Calculated properties

According to rev-vdW-DF2, beta-NTa2 has a mean density of states in a window of roughly ±0.4 eV centred on EF of 0.381 states/eV per atom.

According to HISS, CsF6I [R-3] has a calculated lowest direct band-gap energy E_dir of 5.814 eV.

At the r²SCAN level, Co2Fe3Mn3Ni4 [P4mm] shows a mean density of states in a window of roughly ±0.4 eV centred on EF of 0.805 states/eV per atom, a spin polarization near EF of -20.33 % and a maximum local spin moment of 3.409 Bohr magnetons.

According to WC, alpha-B2Mo has a mean density of states in a window of roughly ±0.4 eV centred on EF of 0.489 states/eV per atom.

According to HSE06+D3(BJ), Be at the Ga position (Be(Ga)) in hexagonal GaTe [P63/mmc] (1 out of 16) has an energy of substitution of 0.87 eV.

At the r2SCAN+SOC level, La at the Y position (La(Y)) (14-fold site) in Ag5AuY6 [P2/m] (1 out of 12) (remark: doubtful: it includes the strain energy of another functional's geometry) shows an energy of substitution of 0.28 eV.

According to r²SCAN, the (010) surface of PdCu5Zn6 [Cmmm] (17.2 Å film) has a vacuum work function of 4.52 eV.

At the r2SCAN+SOC level, the (110) surface of Cu4RuY5 [P4/mmm] (film 9.6 angstroms in thickness) shows a mean density of states in a window of roughly ±0.2 eV centred on EF of 0.788 states/eV per atom.

According to GGA-PBEsol, HfPt7 [Fmmm] has an atomic volume of 15.4 A^3/atom.

According to r²SCAN, the (001) surface of InLaZn2 [Pmma] (film 7.7 angstroms in thickness) has a calculated Eg of 0.00 eV.

According to SG4, Sb at the Pt position (Sb(Pt)) in moncheite (PtTe2) (1 out of 9) (remark: doubtful: it relaxed to a cell whose proportions differ from the given one's by over 8%) has a mean density of states in a window of roughly ±0.4 eV centred on EF of 0.404 states/eV per atom.

At the optB88-vdW level, a (11-20) film of HfZrBiSb (about 10 Å thick, with Sn for the outermost Bi) shows a mean density of states in a window of roughly ±0.2 eV centred on EF of 0.702 states/eV per atom.